First-principles data

formula  symmetry  case  theory  remark  transverse Lorentz-force magnetoresistance Δρ/ρ (mean over three axes, B × MFP = 100 T nm) [%]  transverse Lorentz-force magnetoresistance Δρ/ρ (mean over three axes, B × MFP = 1000 T nm) [%]  orbital Δρ/ρ (B ∥ I, three-axis average, Bℓ = 100 T nm) [%]  orbital Δρ/ρ (B ∥ I, three-axis average, Bℓ = 1000 T nm) [%]
LuPd₂Si₂  I4/mmm  r2SCAN structure  LAK + Boltzmann transport with a constant mean free path  not checked against measurements  0.73  25  0.35  13
BaPd4B  Pnma  r2SCAN structure, axes b < a < c  r2SCAN + Boltzmann transport with a constant mean free path  not checked against measurements  4.4  110  2.4  39
NbNiAs  Pnma  r2SCAN structure, axes b < a < c  LAK + Boltzmann transport with a constant mean free path  not checked against measurements  7.8  200  4.1  43
YRh3Si2  P6/mmm  r2SCAN structure  HSE06 + Boltzmann transport with a constant mean free path  not checked against measurements  2.0  33  0.69  12
Li₂CdPb  F4̄3m  r2SCAN structure  LAK + Boltzmann transport with a constant mean free path  not checked against measurements; the lattice has imaginary phonons at 295 K in one or more functionals  4.3  160  3.6  66
Li₂CdGe  Fm3̄m  r2SCAN structure  HSE06 + Boltzmann transport with a constant mean free path  not checked against measurements; the lattice has imaginary phonons at 295 K in one or more functionals  1.7  37  1.3  15
KZrS2  R-3m  r2SCAN structure  PBEsol + Boltzmann transport with a constant mean free path  not checked against measurements; the lattice has imaginary phonons at 295 K in one or more functionals  0.28  19  0.089  6.6
RhSn4  I41/acd  r2SCAN structure  HSE06 + Boltzmann transport with a constant mean free path  not checked against measurements  6.2  93  2.4  29
LuSn₂  Cmcm  r2SCAN structure, axes c < a < b  r2SCAN+SOC + Boltzmann transport with a constant mean free path  not checked against measurements  1.9  47  0.97  22
C15 MgCu₂  -  r2SCAN structure  LAK + Boltzmann transport with a constant mean free path  not checked against measurements  3.3  55  1.4  24
PdAl  P2₁3  r2SCAN structure  HSE06 + Boltzmann transport with a constant mean free path  not checked against measurements  1.7  64  0.62  15
LiPdGa₂  Fm3̄m  r2SCAN structure  HSE06 + Boltzmann transport with a constant mean free path  not checked against measurements  0.58  18  0.51  17
Au4Al  P213  r2SCAN structure  LAK + Boltzmann transport with a constant mean free path  not checked against measurements  4.2  110  2.0  30
LaFe4P12  Im-3  r2SCAN structure  r2SCAN + Boltzmann transport with a constant mean free path  not checked against measurements  0.82  29  0.50  13
SrNi₄Sn₂  I4/mcm  r2SCAN structure  PBEsol + Boltzmann transport with a constant mean free path  not checked against measurements  3.7  59  1.8  26
Mo₃Re₂C  P4₁32  r2SCAN structure  r2SCAN+SOC + Boltzmann transport with a constant mean free path  not checked against measurements  5.3  91  3.0  33
Mn5Si3-type Zr₅Si₃  P6₃/mcm  r2SCAN structure  r2SCAN+SOC + Boltzmann transport with a constant mean free path  not checked against measurements  1.7  37  0.46  8.6
BaNi₁₂B₆  R3̄m  r2SCAN structure  HSE06 + Boltzmann transport with a constant mean free path  not checked against measurements  2.2  47  1.1  20
CsCl-type PdCu  -  r2SCAN structure  HSE06 + Boltzmann transport with a constant mean free path  not checked against measurements  0.20  11  0.028  1.1
CrB-type ZrAl  Cmcm  r2SCAN structure, axes a < c < b  r2SCAN+SOC + Boltzmann transport with a constant mean free path  not checked against measurements  0.83  27  0.43  11
YIr₃B₂  P6/mmm  r2SCAN structure  PBEsol + Boltzmann transport with a constant mean free path  not checked against measurements  1.9  45  0.83  13
SrHg₃  P6₃/mmc  r2SCAN structure  HSE06 + Boltzmann transport with a constant mean free path  not checked against measurements  5.1  85  2.8  38
Li₂Si  R3̄m  r2SCAN structure  PBEsol + Boltzmann transport with a constant mean free path  not checked against measurements  0.24  18  0.18  12
KRh₂As₂  I4/mmm  r2SCAN structure  r2SCAN + Boltzmann transport with a constant mean free path  not checked against measurements  1.6  45  0.26  8.7